{"formula": "MgAl2Si4C6", "sg": "#164", "xc": "r2SCAN", "formation energy per atom [eV per atom]": -0.16}
{"formula": "RhPtSi", "sg": "#129", "xc": "r2SCAN", "crystallographic density Dx [g/cm^3]": 12.17, "energy of cohesion [eV per atom]": 6.08, "density of states at the Fermi energy [per eV per atom]": 0.32}
{"formula": "K2Li2Ba4Ag4Po3Te9", "sg": "Pmm2", "case": "wavelength: 633, thickness: 10", "xc": "r²SCAN+rVV10, from the optical spectrum", "plasma frequency ωp of the free electrons [eV]": 4.27}
{"formula": "scandium monogermanide", "sg": "#63", "xc": "r2SCAN", "average volume per atom [Å3/atom]": 19.1}
{"formula": "Cs8KYZr3Sb8", "sg": "#5", "xc": "r2SCAN", "formation energy per atom [eV per atom]": -0.74}
{"formula": "FeCoPt", "sg": "#74", "xc": "r2SCAN", "total magnetic moment per atom [Bohr magnetons per atom]": 1.75}
{"formula": "MgInSe2", "sg": "#123", "xc": "linear response in r²SCAN", "electron-phonon mass enhancement parameter λ": 0.68}
{"formula": "WC-type CrC", "sg": "P-6m2", "xc": "r2SCAN", "phonon-limited resistivity at 300 K along the most conductive direction (r2SCAN, with any spin-orbit correction) [μΩ·cm]": 10.67}